Task: estimate the DFT (r2SCAN) result for Zr3Co3Ge3H2 (space group P-62m, #189).
Answer: per-atom electron population of the occupied Ge(4p) states 3.0, EF-referenced center of mass of the occupied Ge 4p partial DOS -3.62 eV, per-atom electron population of the occupied H(1s) states 1.1 and EF-referenced center of mass of the occupied H 1s partial DOS -7.42 eV

Task: estimate the DFT (r2SCAN) result for Rh2HfGe (space group Cmcm, #63).
Answer: per-atom electron population of the occupied Ge(4p) states 2.8 and EF-referenced center of mass of the occupied Ge 4p partial DOS -4.20 eV

Q: What does DFT (r2SCAN) give for SrLa4Ag5 (space group P4/mmm)?
A: The per-atom electron population of the occupied La(5d) states is 2.3, the EF-referenced center of mass of the occupied La 5d partial DOS is -1.71 eV, the per-atom electron population of the occupied La(4f) states is 0.1, the EF-referenced center of mass of the occupied La 4f partial DOS is -1.53 eV, the per-atom electron population of the occupied Ag(4d) states is 9.8 and the EF-referenced center of mass of the occupied Ag 4d partial DOS is -5.02 eV.

Task: estimate the DFT (r2SCAN) result for BaSr5In6 (space group Cmmm, #65).
Answer: per-atom electron population of the occupied Ba(5p) states 5.9, EF-referenced center of mass of the occupied Ba 5p partial DOS -13.91 eV, per-atom electron population of the occupied In(5s) states 1.6, EF-referenced center of mass of the occupied In 5s partial DOS -5.13 eV, per-atom electron population of the occupied In(5p) states 2.6 and EF-referenced center of mass of the occupied In 5p partial DOS -1.18 eV